Computed values

A dilute Pd solute in PtB [R-3m] was studied in r2SCAN, where its ΔH_sol(Pd on Pt site) equals -0.14 eV, its heat of solution of palladium on the platinum sublattice at the solubility limit equals 0.39 eV, its ΔV per Pd-for-Pt substitution equals -0.9 Å3 and its binding energy between a vacancy and substitutional palladium on the platinum site equals 0.08 eV.